First-principles data

rMS-RPBEl predicts that the (010) face of orthorhombic LiVF4 in Cmmm, no. 65 (film 10.0 angstroms in thickness) has an E_vac − E_CBM of 5.17 eV. GGA-PBEsol gives the (110) face of tetragonal Sc2InAlN4 in P4mm, no. 99 (film 6.7 angstroms in thickness) an E_vac − E_CBM of 2.85 eV. sX-LDA predicts that the (110) face of tetragonal Al2SbBi in I-42d, no. 122 (film 8.8 angstroms in thickness) has an E_vac − E_CBM of 4.06 eV. GGA-PBEsol gives the (100) face of monoclinic Al5P2As3 in C2, no. 5 (film 13.3 angstroms in thickness) an E_vac − E_CBM of 4.39 eV. HSE predicts that the (11-20) face of rhombohedral ZnHfN2 in R-3m, no. 166 (film 8.3 angstroms in thickness) has an E_vac − E_CBM of 2.35 eV. GGA-PBEsol predicts that the (010) face of monoclinic SrSn2Te3 in C2/m, no. 12 (film 20.5 angstroms in thickness) has an E_vac − E_CBM of 4.75 eV. r²SCAN gives the (11-20) face of delafossite ScCuO2 in R-3m, no. 166 (film 9.6 angstroms in thickness) an E_vac − E_CBM of 1.69 eV. LDA predicts that an isolated sheet of trigonal HfP2O6F2 in P-3m1, no. 164 (2L) has an E_vac − E_CBM of 3.40 eV.